Task: estimate the DFT (r2SCAN) result for TbAg2Si2 (terbium silver silicide) in I4/mmm, no. 139.
Answer: plasma frequency ωp 4.48 eV, r.m.s. Fermi speed 8.66 ×10⁵ m/s, interconnect figure of merit ρλ 21.6 ×10⁻¹⁶ Ω m², minimum unscreened plasma frequency 4.22 eV, highest plasma frequency ωp in any direction 4.61 eV and figure of merit ρλ along the optimal transport axis 21.4 ×10⁻¹⁶ Ω m²

Task: estimate the DFT (r2SCAN) result for orthorhombic NiMnSi.
Answer: plasma frequency ωp 3.00 eV, r.m.s. Fermi speed 4.13 ×10⁵ m/s, interconnect figure of merit ρλ 27.1 ×10⁻¹⁶ Ω m², minimum unscreened plasma frequency 2.88 eV, highest plasma frequency ωp in any direction 3.18 eV and figure of merit ρλ along the optimal transport axis 24.5 ×10⁻¹⁶ Ω m²